Formula; Symmetry; Case; Functional; Result
Sc3CPb; Pm-3m; -; PBEsol; formation energy -0.75 eV per atom
TiSiO4; Cmmm; +4.5% shear deformation between [010] and [001]; DD-RSH-CAM; calculated bandgap 3.68 eV
ScB3As4; P-4m2; -; HSE06; lowest optical phonon frequency at Γ (imaginary shown as negative) -28.78 1/cm
IrWO5; Amm2; -; PBEsol; V/N 12.9 Å³ per atom